Relaxed structures from a DFT study of interstitial O near the interface of Al2SiO5 on GaN(0001)

They can include metastable forms and reference structures, such as a clean host or a free molecule. Learned potentials proposed many of the starting structures, and made any amorphous part.

A periodic cell (Al30Ga75H4N75O77Si15, charge +2), relaxed in r2SCAN:
276
Lattice="11.4785 0 0 -0.4415 11.47 0 0.5053 -0.5656 23.5528" pbc="T T T"
O 4.145 9.4 0.043
N 1.044 10.175 0.002
N 9.388 10.89 0.016
N 3.618 0.932 0.081
N 2.698 3.956 0.09
N 8.068 5.577 0.07
Ga 8.478 0.745 0.545
Ga 8.925 9.067 0.503
Ga 5.407 1.484 0.602
Ga 10.674 3.016 0.625
Ga 7.565 3.748 0.554
Ga 4.499 4.492 0.623
Ga 1.428 5.293 0.591
Ga 9.872 6.041 0.587
Ga 6.677 6.796 0.615
Ga 3.689 7.491 0.559
Ga 0.637 8.349 0.575
Ga 5.896 10 0.647
Ga 2.245 2.202 0.698
Ga 2.766 10.646 0.676
Ga -0.328 11.407 0.661
N 8.48 0.699 2.5
N 5.396 1.452 2.547
N 7.596 3.749 2.511
N 1.43 5.311 2.538
N 9.825 6.052 2.532
N 3.632 7.587 2.504
N 0.574 8.34 2.514
N 8.917 9.092 2.469
N 2.286 2.195 2.616
N 10.69 2.99 2.562
N 4.507 4.506 2.571
N 6.72 6.824 2.554
N 5.846 9.902 2.553
N 2.765 10.625 2.584
N -0.343 11.383 2.581
Ga 6.73 0.209 3.219
Ga 3.638 0.945 3.239
Ga 0.517 1.702 3.241
Ga 8.918 2.483 3.181
Ga 5.838 3.245 3.195
Ga 2.739 4.005 3.201
Ga 11.144 4.782 3.192
Ga 8.051 5.536 3.17
Ga 4.952 6.295 3.183
Ga 1.879 7.073 3.21
Ga 10.265 7.837 3.158
Ga 7.171 8.597 3.19
Ga 4.084 9.35 3.211
Ga 0.989 10.115 3.223
Ga 9.352 10.876 3.171
N 8.925 2.469 5.126
N 5.833 3.238 5.138
N 2.736 3.994 5.149
N 11.144 4.766 5.134
N 8.047 5.53 5.12
N 4.943 6.298 5.126
N 10.267 7.839 5.113
N 7.163 8.596 5.131
N 4.073 9.351 5.149
N 9.366 10.877 5.122
N 6.722 0.183 5.155
N 3.625 0.933 5.176
N 0.531 1.694 5.179
N 1.869 7.068 5.15
N 0.986 10.119 5.161
Ga 11.569 -0.094 5.813
Ga 8.496 0.686 5.782
Ga 5.39 1.46 5.795
Ga 2.299 2.214 5.816
Ga 10.688 2.985 5.78
Ga 7.601 3.743 5.77
Ga 4.503 4.515 5.777
Ga 1.427 5.279 5.791
Ga 9.819 6.049 5.753
Ga 6.71 6.802 5.762
Ga 3.637 7.567 5.805
Ga 0.547 8.341 5.81
Ga 8.931 9.096 5.779
Ga 5.835 9.861 5.797
Ga 2.748 10.616 5.826
N 8.496 0.68 7.728
N 5.377 1.457 7.733
N 10.695 2.976 7.726
N 7.6 3.731 7.717
N 4.494 4.51 7.725
N 1.43 5.276 7.737
N 9.829 6.041 7.699
N 6.699 6.791 7.707
N 3.636 7.558 7.745
N 8.932 9.084 7.728
N 5.823 9.855 7.744
N 11.567 -0.103 7.776
N 2.298 2.202 7.777
N 0.56 8.35 7.765
N 2.741 10.605 7.783
Ga 6.715 0.186 8.336
Ga 8.051 5.533 8.301
Ga 3.63 0.916 8.405
Ga 0.516 1.691 8.386
Ga 8.935 2.467 8.362
Ga 5.817 3.247 8.357
Ga 2.744 4.001 8.393
Ga 11.145 4.758 8.351
Ga 4.939 6.277 8.402
Ga 1.879 7.056 8.397
Ga 10.27 7.819 8.367
Ga 7.159 8.568 8.354
Ga 4.062 9.321 8.433
Ga 9.348 10.86 8.404
Ga 0.984 10.127 8.469
N 8.07 5.54 10.229
N 6.7 0.205 10.262
N 8.943 2.475 10.324
N 5.808 3.256 10.303
N 11.158 4.742 10.304
N 1.885 7.049 10.336
N 10.298 7.805 10.312
N 7.151 8.547 10.29
N 3.625 0.901 10.372
N 0.496 1.679 10.352
N 2.73 3.991 10.366
N 4.931 6.25 10.363
N 4.06 9.289 10.392
N 9.306 10.85 10.372
N 0.977 10.153 10.491
Ga 7.596 3.783 10.831
Ga 8.435 0.696 10.929
Ga 5.39 1.453 10.907
Ga 2.277 2.188 10.888
Ga 9.825 6.027 10.855
Ga 6.713 6.764 10.89
Ga 5.845 9.858 10.874
Ga 11.479 -0.082 11.025
Ga 10.693 2.99 10.971
Ga 4.492 4.494 11.04
Ga 1.421 5.288 10.955
Ga 0.572 8.313 10.968
Ga 8.905 9.021 10.999
Ga 3.634 7.509 11.122
Ga 2.81 10.587 11.125
H 9.046 8.801 12.508
O 6.09 10.202 12.598
O 7.584 3.799 12.682
O 9.788 5.659 12.706
O 6.821 6.38 12.682
O 8.318 1.014 12.812
O 5.435 1.778 12.773
O 2.231 2.024 12.757
O 0.931 8.182 12.803
O 11.072 0.322 12.883
O 11.104 3.125 12.888
O 4.143 4.134 12.916
O 1.166 5.451 12.857
O 3.553 7.064 12.91
O 3.287 10.498 12.914
Al 7.096 2.222 13.355
Al 0.597 1.725 13.514
Al 11.134 4.804 13.487
Al 8.182 5.395 13.496
Al 3.861 2.212 13.587
Al 9.492 0.115 13.837
Al 2.112 6.669 13.778
Si 6.431 10.022 14.117
Si 0.534 8.829 14.237
O 8.123 10.042 14.186
Al 6.324 7.015 14.286
Si 4.244 4.75 14.441
Si 2.849 10.812 14.417
O 1.311 10.219 14.499
O 8.105 6.977 14.627
O 10.482 8.873 14.588
O 3.491 0.913 14.735
O 5.926 8.614 14.706
O 8.791 4.454 14.873
O 5.512 5.589 14.865
Al 8.824 8.549 14.922
O 7.02 2.482 15.01
O 6.391 -0.277 15.089
O 4.073 3.233 15.135
O 2.88 5.45 15.095
O 1.161 7.546 15.126
O 0.789 1.629 15.183
O 11.238 5.215 15.284
O 9.708 0.756 15.385
O 3.51 10.256 15.877
Si 9.799 4.741 16.023
Si 6.658 2.485 16.512
Al 0.16 6.752 16.481
Al 1.081 0.855 16.634
O 8.647 8.838 16.624
Al 5.137 11.016 16.601
Al 3.736 2.268 16.669
Al 2.571 4.839 16.85
Al 9.516 1.392 16.904
O 5.365 1.479 16.855
O 10.037 3.356 16.9
O 1.526 3.454 17.012
O 9.762 6.097 16.965
O 0.735 10.59 17.006
O 2.712 0.975 17.346
O 6.531 3.89 17.256
O 7.825 1.69 17.404
O 1.586 6.191 17.46
O 11.187 8.092 17.532
Al 2.633 10.606 17.451
O 6.506 10.112 17.624
O 3.902 3.883 17.679
Al 11.56 3.204 17.85
O 6.818 6.919 17.792
Si 8.095 9.745 17.792
O 11.235 1.374 17.913
O 4.1 7.102 17.872
O 9.357 -0.288 18.1
Si 0.365 9.411 18.089
Al 8.521 6.822 18.152
O 4.212 10.745 18.217
O 1.99 9.069 18.345
Al 2.502 7.341 18.52
Al 5.443 4.118 18.6
Si 5.495 7.079 18.679
O 8.352 8.628 19.028
Al 7.376 1.778 19.146
Al 5.523 10.241 19.243
Al 10.663 0.133 19.259
O 11.147 4.022 19.314
O 8.798 5.44 19.301
O 11.1 10.141 19.295
O 8.894 2.611 19.618
O 6.045 2.774 19.638
O 5.461 5.646 19.569
O 7.076 0.141 19.668
O 5.488 8.452 19.661
Si 9.573 4.145 19.762
O 2.31 6.914 20.162
O 10.73 1.044 20.831
Al 8.302 8.726 20.812
O 9.663 7.798 21.183
O 5.453 10.398 21.195
O 8.266 10.479 21.172
O 1.761 -0.296 21.255
O 1.429 2.809 21.303
O 3.333 4.825 21.262
O 11.633 5.919 21.28
Si 7.286 -0.21 21.447
O 9.889 3.827 21.389
O 7.171 6.868 21.416
O 0.605 8.553 21.374
O 3.169 9.286 21.4
O 7.485 1.563 21.477
Al 9.337 2.085 21.509
O 4.552 2.24 21.504
O 6.663 4.234 21.503
Al 5.778 5.738 21.506
Si 2.941 6.37 21.508
Si 6.111 2.734 21.588
Al 11.672 4.215 21.582
O 4.46 7.019 21.596
Al 4.857 8.751 21.583
Al 0.884 1.119 21.684
Si 11.064 7.347 21.741
Al 3.146 3.215 21.797
Si 1.687 9.686 21.778
N 6.987 8.15 22.058
H 9.876 10.371 22.549
H 4.118 0.392 22.612
H 8.523 5.036 22.605
N 7.224 -0.321 23.349
N 2.436 6.526 23.276
N 9.444 1.936 23.404
N 0.983 1.139 23.549
N 6.293 2.656 23.469
N 11.676 4.2 23.49
N 5.486 5.67 23.519
N 10.852 7.279 23.501
N 7.534 8.062 23.47

A periodic cell (Al30Ga75H4N75O77Si15, charge +1, net moment 1 μB), relaxed in r2SCAN:
276
Lattice="11.4785 0 0 -0.4415 11.47 0 0.5053 -0.5656 23.5528" pbc="T T T"
N 10.321 7.83 0.041
N 1.005 10.11 0.041
N 3.581 0.914 0.055
N 0.458 1.67 0.065
N 2.682 3.951 0.091
N 8.077 5.558 0.08
N 7.237 8.64 0.052
N 9.392 10.872 0.079
N 1.867 7.072 0.271
N 4.979 6.279 0.359
Ga 8.466 0.724 0.514
Ga 5.374 1.495 0.525
Ga 10.668 3.015 0.633
Ga 7.554 3.737 0.56
Ga 9.892 6.012 0.619
Ga 5.86 9.867 0.598
Ga 2.8 10.562 0.631
Ga 2.231 2.175 0.707
Ga 4.462 4.452 0.669
Ga 1.396 5.22 0.721
Ga 6.782 6.866 0.658
Ga 3.673 7.614 0.719
Ga 8.964 9.075 0.71
Ga -0.319 11.381 0.716
Ga 0.519 8.392 0.805
N 8.473 0.687 2.491
N 5.395 1.448 2.5
N 7.592 3.745 2.524
N 2.289 2.193 2.63
N 10.684 2.989 2.585
N 4.497 4.492 2.618
N 9.83 6.045 2.58
N 6.737 6.819 2.612
N 8.949 9.099 2.634
N 5.844 9.889 2.553
N 2.754 10.617 2.586
N -0.341 11.382 2.638
N 1.424 5.279 2.652
N 3.631 7.58 2.657
N 0.535 8.359 2.71
Ga 6.721 0.195 3.194
Ga 3.642 0.929 3.223
Ga 8.91 2.47 3.181
Ga 5.84 3.223 3.198
Ga 8.057 5.522 3.205
Ga 4.965 6.284 3.234
Ga 7.163 8.61 3.232
Ga 9.356 10.896 3.234
Ga 0.518 1.706 3.258
Ga 2.739 3.983 3.261
Ga 11.128 4.764 3.252
Ga 1.867 7.063 3.292
Ga 10.249 7.816 3.288
Ga 4.087 9.372 3.251
Ga 1 10.141 3.3
N 6.724 0.182 5.149
N 8.926 2.463 5.136
N 5.839 3.229 5.146
N 3.634 0.933 5.175
N 0.536 1.697 5.203
N 2.745 3.985 5.199
N 11.139 4.759 5.188
N 8.052 5.524 5.156
N 4.956 6.289 5.175
N 1.87 7.063 5.224
N 10.26 7.827 5.22
N 7.16 8.599 5.177
N 4.076 9.362 5.192
N 0.993 10.133 5.231
N 9.369 10.889 5.179
Ga 8.489 0.691 5.806
Ga 5.397 1.453 5.798
Ga 2.308 2.202 5.836
Ga 10.687 2.974 5.806
Ga 7.605 3.736 5.784
Ga 4.517 4.506 5.804
Ga 1.429 5.27 5.827
Ga 9.816 6.035 5.811
Ga 6.72 6.802 5.795
Ga 3.648 7.571 5.83
Ga 8.925 9.104 5.826
Ga 5.837 9.871 5.824
Ga 11.57 -0.083 5.856
Ga 0.553 8.347 5.858
Ga 2.759 10.627 5.862
N 5.39 1.458 7.739
N 7.609 3.732 7.731
N 4.509 4.51 7.747
N 9.834 6.037 7.745
N 6.713 6.797 7.737
N 11.568 -0.097 7.815
N 8.503 0.684 7.752
N 2.306 2.198 7.795
N 10.7 2.972 7.75
N 1.436 5.274 7.765
N 3.651 7.567 7.768
N 0.571 8.36 7.806
N 8.934 9.092 7.771
N 5.83 9.865 7.771
N 2.754 10.616 7.815
Ga 8.055 5.532 8.329
Ga 6.724 0.194 8.359
Ga 3.649 0.925 8.424
Ga 0.526 1.694 8.411
Ga 8.941 2.47 8.385
Ga 5.832 3.244 8.37
Ga 2.754 4 8.399
Ga 11.152 4.754 8.372
Ga 4.952 6.283 8.413
Ga 1.894 7.058 8.406
Ga 10.279 7.823 8.386
Ga 7.161 8.577 8.385
Ga 9.351 10.864 8.441
Ga 4.072 9.329 8.459
Ga 0.995 10.139 8.493
N 6.722 0.216 10.28
N 8.954 2.482 10.342
N 5.827 3.259 10.31
N 11.167 4.744 10.316
N 8.077 5.545 10.251
N 1.905 7.051 10.335
N 10.318 7.808 10.322
N 7.15 8.562 10.319
N 3.652 0.922 10.382
N 0.511 1.685 10.372
N 2.743 3.999 10.361
N 4.948 6.262 10.364
N 4.068 9.302 10.417
N 9.316 10.843 10.414
N 0.991 10.17 10.505
Ga 5.419 1.461 10.934
Ga 2.297 2.2 10.886
Ga 7.606 3.789 10.859
Ga 1.434 5.294 10.946
Ga 9.836 6.033 10.863
Ga 6.723 6.774 10.908
Ga 5.853 9.876 10.908
Ga 8.453 0.702 10.964
Ga 10.703 2.995 10.982
Ga 4.509 4.506 11.016
Ga 0.595 8.321 10.955
Ga 8.916 9.008 11.026
Ga 11.491 -0.076 11.052
Ga 3.648 7.515 11.124
Ga 2.822 10.612 11.133
H 9.021 8.623 12.499
O 6 10.311 12.623
O 7.585 3.824 12.707
O 9.792 5.652 12.705
O 6.839 6.405 12.694
O 8.371 1.066 12.826
O 5.487 1.802 12.798
O 2.268 2.051 12.754
O 1.165 5.465 12.834
O 1.019 8.212 12.763
O 11.096 0.349 12.896
O 11.12 3.135 12.887
O 4.181 4.162 12.866
O 3.581 7.062 12.905
O 3.317 10.668 12.91
Al 7.146 2.246 13.399
Al 0.63 1.744 13.499
Al 11.144 4.813 13.474
Al 8.193 5.432 13.506
Al 3.903 2.25 13.554
Al 2.13 6.666 13.754
Al 9.525 0.169 13.887
O 8.154 10.083 14.009
Si 6.471 10.067 14.103
Si 0.589 8.851 14.191
Al 6.378 7.057 14.305
Si 4.287 4.787 14.389
Si 2.894 10.879 14.431
O 10.527 8.934 14.457
O 1.391 10.218 14.477
O 8.161 7.051 14.604
O 5.956 8.654 14.67
O 3.518 0.997 14.782
O 5.53 5.64 14.844
Al 8.872 8.641 14.838
O 8.693 4.508 14.916
O 2.878 5.408 15.009
O 7.219 2.34 15.072
O 4.183 3.263 15.062
O 1.158 7.539 15.067
O 6.508 -0.285 15.16
O 0.818 1.614 15.152
O 11.168 5.224 15.243
O 9.717 0.731 15.474
O 3.59 10.318 15.857
Si 9.745 4.746 16.035
Al 0.09 6.743 16.398
O 8.664 9.206 16.428
Al 3.789 2.192 16.504
Si 6.745 2.413 16.547
Al 1.099 0.948 16.657
Al 5.232 11.038 16.658
O 5.406 1.46 16.819
Al 2.548 4.788 16.757
O 1.473 3.421 16.933
O 10.003 3.374 16.901
O 0.773 10.668 16.917
Al 9.474 1.276 17.036
O 9.754 6.105 16.981
O 6.553 3.875 17.135
O 2.749 1.015 17.337
O 1.515 6.135 17.284
O 4.038 6.85 17.367
O 11.209 8.159 17.361
Al 2.678 10.676 17.408
O 6.842 6.857 17.54
O 7.794 1.629 17.577
O 3.875 3.801 17.56
Al 11.529 3.224 17.819
Si 8.172 9.689 17.83
O 6.57 10.152 17.759
O 11.251 1.386 17.94
Si 0.417 9.447 17.943
Al 2.53 7.344 18.13
O 2.057 9.068 18.115
O 9.372 -0.3 18.236
Al 8.498 6.776 18.199
Si 5.407 7.031 18.217
O 4.244 10.804 18.223
Al 5.418 4.045 18.417
O 8.47 8.459 18.851
O 5.38 5.648 19.235
O 5.127 8.306 19.187
Al 5.473 10.069 19.223
O 11.255 10.167 19.209
Al 10.74 0.104 19.285
O 11.242 4.102 19.274
O 8.749 5.363 19.322
Al 7.457 1.821 19.413
O 9.092 2.595 19.52
O 6.111 2.94 19.623
O 2.277 6.871 19.738
Si 9.677 4.145 19.759
O 7.074 0.149 19.999
O 10.647 0.893 20.915
Al 5.747 5.984 20.94
Si 2.616 6.302 21.139
O 5.383 10.007 21.087
O 2.363 4.711 21.239
O 11.515 5.94 21.194
O 1.728 -0.395 21.339
O 1.367 2.575 21.317
O 9.384 7.38 21.339
O 6.404 7.528 21.324
O 2.974 9.071 21.279
O 8.059 9.925 21.349
O 7.566 2.091 21.361
O 4.54 2.474 21.432
O 10.018 3.818 21.375
O 0.259 8.623 21.383
Al 9.372 2.141 21.532
Al 0.399 4.25 21.513
O 4.184 6.607 21.514
Si 6.751 10.838 21.491
Si 6.114 2.956 21.562
O 6.354 4.563 21.628
Al 4.617 8.464 21.61
Al 7.956 8.212 21.705
Al 0.807 0.978 21.761
Al 3.01 3.172 21.796
Si 10.905 7.284 21.8
Si 1.542 9.544 21.796
O 1.932 6.942 22.493
H 4.035 0.357 22.587
H 8.589 5.023 22.613
H 9.904 10.237 22.612
N 7.17 -0.324 23.269
N 9.436 1.93 23.432
N 6.272 2.706 23.452
N 11.701 4.19 23.492
N 4.634 8.743 23.529

A periodic cell (Al30Ga75H4N75O77Si15, charge +1, net moment 1 μB), relaxed in r2SCAN:
276
Lattice="11.4785 0 0 -0.4415 11.47 0 0.5053 -0.5656 23.5528" pbc="T T T"
N 3.599 0.892 0.023
N 0.458 1.698 0.039
N 10.198 7.863 0.032
N 7.197 8.624 0.034
N 0.966 10.23 0.021
N 2.717 3.894 0.087
N 8.104 5.544 0.073
N 9.359 10.889 0.072
O 2.183 6.725 0.255
Ga 8.437 0.737 0.502
Ga 5.378 1.505 0.507
Ga 7.566 3.735 0.547
Ga 10.653 3.01 0.636
Ga 4.519 4.508 0.591
Ga 9.884 6.019 0.625
Ga 6.755 6.818 0.622
Ga 5.837 9.873 0.566
Ga 2.802 10.545 0.612
Ga 2.256 2.131 0.686
Ga 3.918 7.565 0.707
Ga 0.391 8.525 0.655
Ga 8.879 9.11 0.719
Ga -0.372 11.443 0.718
Ga 1.389 5.013 0.789
N 8.468 0.689 2.48
N 5.393 1.446 2.483
N 7.6 3.741 2.514
N 0.564 8.331 2.547
N 5.845 9.885 2.531
N 2.295 2.175 2.613
N 10.687 2.98 2.584
N 4.512 4.497 2.56
N 9.839 6.037 2.575
N 6.738 6.808 2.58
N 3.671 7.563 2.611
N 8.946 9.102 2.632
N 2.758 10.606 2.563
N -0.35 11.381 2.631
N 1.429 5.242 2.665
Ga 6.717 0.191 3.181
Ga 3.647 0.916 3.211
Ga 8.908 2.465 3.181
Ga 5.841 3.224 3.174
Ga 8.055 5.521 3.193
Ga 4.985 6.262 3.228
Ga 1.893 7.052 3.208
Ga 10.269 7.815 3.24
Ga 7.156 8.594 3.216
Ga 4.093 9.361 3.229
Ga 1.003 10.121 3.245
Ga 9.346 10.9 3.232
Ga 0.527 1.702 3.261
Ga 2.779 3.959 3.251
Ga 11.121 4.752 3.264
N 6.724 0.18 5.136
N 8.928 2.461 5.132
N 5.841 3.226 5.127
N 8.054 5.523 5.144
N 3.634 0.926 5.162
N 0.541 1.694 5.199
N 2.757 3.976 5.185
N 11.141 4.753 5.188
N 4.96 6.279 5.163
N 1.873 7.061 5.157
N 10.274 7.828 5.175
N 7.16 8.592 5.161
N 4.078 9.354 5.169
N 0.99 10.117 5.182
N 9.367 10.889 5.171
Ga 11.574 -0.093 5.838
Ga 8.486 0.689 5.803
Ga 5.397 1.451 5.789
Ga 2.313 2.198 5.834
Ga 10.687 2.969 5.808
Ga 7.604 3.734 5.777
Ga 4.524 4.499 5.803
Ga 1.439 5.271 5.801
Ga 9.819 6.038 5.795
Ga 6.722 6.799 5.789
Ga 3.646 7.562 5.804
Ga 0.563 8.337 5.832
Ga 8.93 9.1 5.804
Ga 5.839 9.867 5.809
Ga 2.756 10.618 5.838
N 8.501 0.686 7.747
N 5.386 1.46 7.731
N 10.699 2.973 7.749
N 7.606 3.732 7.725
N 4.51 4.507 7.742
N 1.44 5.274 7.743
N 9.833 6.039 7.728
N 6.712 6.797 7.73
N 3.648 7.56 7.744
N 11.569 -0.099 7.797
N 2.307 2.199 7.792
N 0.573 8.355 7.779
N 8.935 9.092 7.751
N 5.832 9.867 7.753
N 2.75 10.613 7.792
Ga 8.055 5.532 8.322
Ga 6.721 0.196 8.354
Ga 3.646 0.92 8.42
Ga 0.525 1.692 8.406
Ga 8.938 2.471 8.385
Ga 5.829 3.243 8.375
Ga 2.755 4.003 8.4
Ga 11.156 4.759 8.364
Ga 4.949 6.281 8.409
Ga 1.894 7.056 8.397
Ga 10.278 7.824 8.372
Ga 7.161 8.579 8.374
Ga 4.073 9.325 8.434
Ga 9.351 10.865 8.434
Ga 0.992 10.136 8.479
N 8.076 5.547 10.243
N 6.714 0.225 10.273
N 8.949 2.488 10.34
N 5.819 3.261 10.316
N 11.169 4.755 10.311
N 1.901 7.053 10.325
N 10.31 7.812 10.306
N 7.149 8.568 10.309
N 3.643 0.915 10.383
N 0.505 1.69 10.365
N 2.744 4.005 10.365
N 4.943 6.26 10.363
N 4.072 9.299 10.384
N 9.312 10.854 10.41
N 0.982 10.171 10.488
Ga 5.407 1.462 10.944
Ga 2.291 2.204 10.887
Ga 7.601 3.794 10.861
Ga 9.833 6.04 10.861
Ga 6.721 6.779 10.898
Ga 0.585 8.322 10.942
Ga 5.847 9.881 10.901
Ga 8.442 0.711 10.968
Ga 10.7 3.005 10.979
Ga 4.505 4.507 11.043
Ga 1.435 5.3 10.96
Ga 8.913 9.016 11.018
Ga 11.489 -0.067 11.055
Ga 3.644 7.523 11.116
Ga 2.818 10.594 11.116
H 9.027 8.645 12.494
O 6.018 10.341 12.609
O 2.242 2.088 12.748
O 7.572 3.833 12.707
O 9.788 5.673 12.706
O 6.84 6.414 12.684
O 0.973 8.195 12.746
O 8.353 1.086 12.834
O 5.459 1.813 12.803
O 11.093 0.372 12.905
O 11.102 3.16 12.88
O 4.172 4.162 12.909
O 1.184 5.461 12.858
O 3.579 7.08 12.894
O 3.319 10.486 12.881
Al 7.116 2.261 13.409
Al 0.619 1.782 13.508
Al 11.141 4.834 13.483
Al 8.187 5.433 13.512
Al 3.872 2.247 13.598
Al 2.157 6.662 13.781
Al 9.512 0.188 13.885
O 8.149 10.098 14.013
Si 6.462 10.085 14.097
Si 0.563 8.837 14.173
Al 6.358 7.058 14.289
Si 4.292 4.773 14.435
O 1.344 10.222 14.434
Si 2.878 10.821 14.377
O 10.506 8.887 14.478
O 8.134 7.046 14.622
O 5.947 8.663 14.643
O 3.464 0.921 14.673
O 5.566 5.611 14.85
Al 8.845 8.642 14.85
O 8.728 4.488 14.899
O 7.127 2.407 15.08
O 4.11 3.26 15.13
O 2.947 5.499 15.075
O 1.168 7.555 15.066
O 6.49 -0.264 15.153
O 0.784 1.751 15.179
O 11.174 5.257 15.254
O 9.732 0.764 15.464
O 3.563 10.293 15.833
Si 9.751 4.77 16.037
Al 0.082 6.771 16.392
O 8.639 9.245 16.424
Al 5.628 -0.382 16.639
Al 1.067 0.883 16.578
Si 6.688 2.452 16.57
Al 3.681 2.373 16.714
O 5.332 1.519 16.839
O 10.086 3.393 16.888
Al 2.745 5.003 16.91
O 0.742 10.63 16.859
Al 9.497 1.38 17.005
O 1.711 3.522 16.976
O 9.701 6.13 16.964
O 6.597 3.903 17.218
O 2.697 1.008 17.306
O 1.475 6.192 17.328
O 11.175 8.167 17.376
Al 2.659 10.678 17.369
O 7.786 1.626 17.527
O 3.934 6.644 17.62
Al 11.682 3.266 17.746
O 3.986 3.879 17.724
O 6.726 6.799 17.742
O 6.528 10.132 17.75
Si 8.145 9.714 17.831
O 11.296 1.412 17.895
Si 0.389 9.456 17.934
O 2.034 9.099 18.13
O 9.356 -0.266 18.242
Al 8.444 6.758 18.234
O 4.21 10.822 18.203
Al 2.437 7.374 18.258
Si 5.325 6.92 18.502
Al 5.537 4.087 18.578
O 8.442 8.467 18.834
Al 10.751 0.15 19.245
O 11.304 4.098 19.23
Al 5.432 10.082 19.211
O 11.252 10.198 19.198
O 8.817 5.329 19.285
O 4.959 8.315 19.284
Al 7.521 1.723 19.368
O 9.136 2.553 19.483
O 5.356 5.597 19.537
O 6.193 2.828 19.633
Si 9.729 4.103 19.696
O 2.031 6.962 19.843
O 7.042 0.079 19.941
O 10.682 0.903 20.898
O 5.312 10.043 21.098
Si 2.441 6.399 21.234
O 1.757 -0.346 21.269
O 7.631 1.931 21.347
O 1.407 2.603 21.296
O 10.077 3.809 21.327
O 2.288 4.781 21.329
O 9.326 7.353 21.268
O 6.317 7.511 21.346
O 2.89 9.003 21.342
O 8.006 9.895 21.341
O 4.594 2.688 21.399
O 11.613 6.017 21.351
Al 9.411 2.128 21.519
Si 6.236 2.944 21.493
Al 0.421 4.258 21.527
O 6.723 4.481 21.485
Al 5.68 5.869 21.477
O 4.033 6.665 21.492
Al 4.597 8.437 21.511
O 0.213 8.654 21.455
Si 6.717 10.838 21.474
Al 0.832 1.015 21.732
Al 7.884 8.181 21.683
Al 3.028 3.241 21.788
Si 10.81 7.327 21.811
Si 1.497 9.616 21.79
H 4.051 0.324 22.555
H 8.576 4.99 22.605
H 9.87 10.251 22.605
N 1.956 6.91 22.919
N 7.156 -0.333 23.262
N 9.45 1.933 23.422
N 6.309 2.694 23.411
N 11.705 4.198 23.505
N 5.541 5.696 23.519
N 4.606 8.722 23.499
